Computed values

formula  symmetry  system  theory  remark  quadrupole interaction constant eQV_zz/h for zirconium-91 [MHz]
monoclinic ZrO₂  P2₁/c  Zr-site Ag, charge -2, spin 1/2, about C1 symmetry, nucleus: Zr with 7 O at 1.99 to 2.28 Å, 3.71 Å from the atom with the most spin  PBEsol on HSE06 geometries  not checked against measurements  -24.0